First-principles data

Task: estimate the DFT-r2SCAN result for Cr5Rh [Cmmm].
Answer: formation energy 0.0 eV/atom